First-principles data

| formula | symmetry | system | functional | K0 [GPa] |
|---|---|---|---|---|
| Zr2Au2C | R-3m | keeping the Ti2Au2C lattice | PBEsol | 288 |